[a calculation of masses (PBEsol's bands fitted to HSE06's, with spin-orbit coupling)] AlHSe in P3m1: complexity factor of the electrons in HSE06 = 9.2, density-of-states mass of the electrons in HSE06 = 1.97 mₑ, electron mass in HSE06, in the lightest direction = 0.32 mₑ, electron mass in HSE06, in the heaviest direction = 2.34 mₑ, least vertical distance from the electrons' band to the next, near its edge, in HSE06 = 1.26 eV, assured complexity factor of the electrons in HSE06 = 9.2